formula; symmetry; theory; remark; ΔHf [eV per atom]
BaSiF; R-3m; rev-vdW-DF2; doubtful: it includes the strain energy of another functional's geometry; -2.11